First-principles data

monoclinic hafnium(IV) oxide in P2₁/c, Rh_{Hf} defect, charge +1, spin 1, about C1 symmetry, nucleus: Rh with 6 O at 1.84 to 2.14 Å, part of the defect and with the most spin | HSE06 (remark: transition-metal guests' couplings missed their lab check; the orbital term is left out, and may be large) | ¹⁰³Rh isotropic hyperfine parameter a 38.2 MHz | anisotropic ¹⁰³Rh hyperfine constant b (A∥ = a + 2b) -10.9 MHz